Computed values

Task: estimate the GGA-PBEsol result for K$_{2}$TiTeO$_{6}$ in Fm-3m.
Answer: E$_{f}$ -2.00 eV/atom

Task: estimate the PET-MAD-S 1.6 (machine-learned potential) result for PbSn$_{4}$SeTe$_{4}$ in I4/mmm.
Answer: E$_{f}$ -0.35 eV/atom